First-principles data

HSE06 hybrid DFT run on HfNbInC (space group P-3m1), (11-20) surface, 6.4 Å film finished: WF = 3.49 eV
MACE-MPA-0 (machine-learned potential) run on Pd6Se7Cl (space group Pm), far pair finished: pair association energy (negative favors association) = -0.060 eV
rMS-RPBEl run on FeNiSe4 (space group C2/m), atomically thin sheet, 2 layers finished: magnetic moment = 0.24 μ_B/atom
DFT (PBEsol) run on Hf4TiN5 (space group I4/m) (remark: without LO-TO splitting) finished: maximum zone-center phonon frequency (no LO-TO splitting) = 565 cm⁻¹
r2SCAN meta-GGA run on MnPt2Zn8(010) (space group Immm), 3.5 Å film (remark: not the ground state) finished: DOS within ~0.2 eV of EF = 0.504 states/eV per atom, largest on-site spin moment = 4.412 μ_B
r2SCAN meta-GGA run on Fr2LiInCl6 (space group Fm-3m), neutral Cl vacancy, 30-atom cell finished: theoretical largest spacing between adjacent energy levels near the Fermi level = 1.804 eV, theoretical energy of the lowest unoccupied state relative to the highest occupied state = 0.667 eV
HSE06 hybrid DFT run on IrNiCu2(110) (space group P4mm), 3.7 Å film finished: WF = 4.80 eV
DFT-LDA run on ZrTa2C3 (space group Immm), neutral B interstitial (B_i), 30-atom cell, from the pure elements (remark: doubtful: it includes the strain energy of another functional's geometry) finished: formation energy E_f = 2.45 eV
HSE06 hybrid DFT run on TiPd2 (space group I4/mmm), Ga dopant on a Pd site (Ga_Pd), 1 in 18 finished: DOS within ~0.4 eV of EF = 0.370 states/eV per atom
DFT (PBEsol) run on Fe3Co5Pd2 (space group P3m1), Cu substituting for Fe (site 2 of 3), 16.7% Cu finished: DOS within ~0.4 eV of EF = 1.220 states/eV per atom, spin polarization ratio near the Fermi energy = -45.26 %, net spin magnetic moment per cell = 30.41 μ_B, largest on-site spin moment = 2.667 μ_B
HSE06 hybrid DFT run on Ta2WMo2 (space group Fmm2), neutral Mo vacancy (8-fold site), 35-atom cell, from the pure elements (remark: doubtful: it includes the strain energy of another functional's geometry) finished: formation energy E_f = 4.40 eV
DFT (PBEsol) run on Sc5N4 (space group R-3m) finished: DOS within ~0.4 eV of EF = 0.314 states/eV per atom, G_VRH = 96.56 GPa, isotropic Young's modulus in the Voigt–Reuss–Hill (VRH) scheme = 239.3 GPa, single-crystal elastic constant C11 = 348.0 GPa, single-crystal elastic constant C12 = 83.45 GPa, single-crystal elastic constant C13 = 61.56 GPa